When rhombohedral Sc4Tl3InSe8 (space group R-3m) is calculated with evGW@r²SCAN, the theoretical E_gap is 1.01 eV.

We ran MACE-MPA-0 (machine-learned potential) on a neutral O self-interstitial in hexagonal Y2CN2O2 (space group P63/mmc) (relative to the pure elements, supercell of 42 atoms) and found that its formation energy is 0.07 eV.

We ran PBEsol on S on the Cl site in cubic Fr2PtCl6 (space group Fm-3m) (1 of 24 replaced) (remark: doubtful: the cell isn't fully relaxed) and found that its M_tot per cell is 1 μ_B and its largest on-site spin moment is 0.462 μ_B.

We ran r2SCAN on monoclinic BeAg2SiTe2Se2 (space group C2) and found that its theoretical E_gap is 1.54 eV.

When F on the O site (site 3 of 4) in mullite-type Bi2Fe4O9 (1 of 18 replaced) is calculated with vdW-DF2 (remark: not the ground state), the M_tot per cell is 27 μ_B and the largest on-site spin moment is 3.847 μ_B.

When Zr on the Fe site in L12 FePt3 (space group Pm-3m) (1 of 8 replaced) is calculated with PBEsol (remark: not the ground state), the DOS within ~0.4 eV of E_F is 1.038 states/eV per atom, the DOS spin polarization near E_F is -36.86 %, the M_tot per cell is 30.38 μ_B and the largest on-site spin moment is 3.329 μ_B.

We ran r²SCAN+SOC on Ge substituting for C (next to 3 Nb and 3 Ta) in VNb2TaC4 (space group R-3m) (1 in 16) and found that its substitution energy E_sub is 4.20 eV.

When a neutral vacant Ga site (13-fold site) in rhombohedral LaRh2NiGa4 (space group R-3m) (supercell of 32 atoms) is calculated with HSE12, the DOS within ~0.4 eV of E_F is 0.291 states/eV per atom.

We ran PBEsol on rhombohedral ordered Al0.5Ga0.5 (space group R-3m) (-1.5% in-plane biaxial strain, (0001)-oriented (pseudocubic {111})) and found that its lattice parameter a is 2.891 Å and its c-axis length is 13.74 Å.

We ran PBEsol on the (101) face of tetragonal Mg2La3In (space group P4/mmm) (t_film = 14.8 Å) and found that its workfunction is 2.95 eV.

When a neutral vacant Cs site in tetragonal Cs2IrClBr5 (space group I4mm) (relative to the pure elements, supercell of 36 atoms) is calculated with PBEsol, the formation energy is 4.55 eV.

We ran vdW-DF3-opt1 on tetragonal V5Al4 (space group I4/mmm) and found that its DOS within ~0.4 eV of E_F is 0.696 states/eV per atom.